crystal & symmetry & functional & energy above this phase of the lowest-lying other polymorph found by crystal structure prediction (both optimised with a machine-learned force field) [meV atom⁻¹] \\
\hline
V2AsO6 & Pc & a learned potential & -14 \\